Relaxed structures from a DFT study of the reaction CH3OH* → CH2OH* + H* on Ir(111) precovered with 3.9 CO per nm²

They can include metastable forms and reference structures, such as a clean host or a free molecule. Learned potentials proposed many of the starting structures, and made any amorphous part.

A slab (C4Ir96O4), relaxed in rev-vdW-DF2 with the first 64 atoms held:
104
Lattice="10.9144 0 0 -5.4572 9.4522 0 0 0 27.5" pbc="T T F"
Ir 1.364 0.788 6
Ir 4.093 0.788 6
Ir 6.822 0.788 6
Ir 9.55 0.788 6
Ir 0 3.151 6
Ir 2.729 3.151 6
Ir 5.457 3.151 6
Ir 8.186 3.151 6
Ir -1.364 5.514 6
Ir 1.364 5.514 6
Ir 4.093 5.514 6
Ir 6.822 5.514 6
Ir -2.729 7.877 6
Ir 0 7.877 6
Ir 2.729 7.877 6
Ir 5.457 7.877 6
Ir 0 0 8.228
Ir 2.729 0 8.228
Ir 5.457 0 8.228
Ir 8.186 0 8.228
Ir -1.364 2.363 8.228
Ir 1.364 2.363 8.228
Ir 4.093 2.363 8.228
Ir 6.822 2.363 8.228
Ir -2.729 4.726 8.228
Ir 0 4.726 8.228
Ir 2.729 4.726 8.228
Ir 5.457 4.726 8.228
Ir -4.093 7.089 8.228
Ir -1.364 7.089 8.228
Ir 1.364 7.089 8.228
Ir 4.093 7.089 8.228
Ir 0 1.575 10.456
Ir 2.729 1.575 10.456
Ir 5.457 1.575 10.456
Ir 8.186 1.575 10.456
Ir -1.364 3.938 10.456
Ir 1.364 3.938 10.456
Ir 4.093 3.938 10.456
Ir 6.822 3.938 10.456
Ir -2.729 6.301 10.456
Ir 0 6.301 10.456
Ir 2.729 6.301 10.456
Ir 5.457 6.301 10.456
Ir -4.093 8.665 10.456
Ir -1.364 8.665 10.456
Ir 1.364 8.665 10.456
Ir 4.093 8.665 10.456
Ir 1.364 0.788 12.684
Ir 4.093 0.788 12.684
Ir 6.822 0.788 12.684
Ir 9.55 0.788 12.684
Ir 0 3.151 12.684
Ir 2.729 3.151 12.684
Ir 5.457 3.151 12.684
Ir 8.186 3.151 12.684
Ir -1.364 5.514 12.684
Ir 1.364 5.514 12.684
Ir 4.093 5.514 12.684
Ir 6.822 5.514 12.684
Ir -2.729 7.877 12.684
Ir 0 7.877 12.684
Ir 2.729 7.877 12.684
Ir 5.457 7.877 12.684
Ir -0.001 0.004 14.898
Ir 2.749 0 14.901
Ir -1.364 2.376 14.908
Ir 1.373 2.365 14.887
Ir 4.103 2.366 14.911
Ir 6.823 2.352 14.888
Ir -2.713 4.72 14.911
Ir -0.005 4.728 14.916
Ir 2.737 4.721 14.908
Ir 5.45 4.712 14.909
Ir -4.081 7.077 14.892
Ir -1.348 7.102 14.911
Ir 1.361 7.099 14.914
Ir 4.089 7.08 14.883
Ir 0.003 9.44 14.93
Ir 2.721 9.447 14.903
Ir 0.021 1.549 17.067
Ir 2.711 1.58 17.064
Ir 5.486 1.583 17.067
Ir 8.192 1.576 17.067
Ir 1.379 3.922 17.064
Ir 6.837 3.925 17.069
Ir -2.743 6.296 17.062
Ir 0.018 6.284 17.069
Ir 2.752 6.291 17.065
Ir 5.468 6.312 17.065
Ir -4.107 8.653 17.063
Ir 4.134 8.654 17.062
Ir -1.351 3.926 17.309
Ir 4.11 3.929 17.314
Ir -1.386 8.655 17.3
Ir 1.412 8.653 17.302
C 1.578 8.642 19.14
C -1.546 8.671 19.14
C -1.335 3.928 19.153
C 4.109 3.931 19.157
O -1.323 3.926 20.309
O 4.112 3.932 20.312
O 1.685 8.633 20.29
O -1.646 8.683 20.291
